Simulation summary

Formula	Symmetry	Case	Theory	Remark	Hole eff. mass (directional harmonic avg.) [mₑ]
NaCl-type CsF	-	-0.8% [001] uniaxial strain	GGA-PBEsol	doubtful	1.755
Fr2AgAsCl6	Fm-3m	-	r2SCAN+rVV10	-	0.400
hexagonal Ga1 In1 S1 Se1	P63mc, no. 186	-	SG4	-	0.373
monoclinic Mg3 S3 Se2 Zn2	Cm, no. 8	-	optB88-vdW+U	doubtful	0.555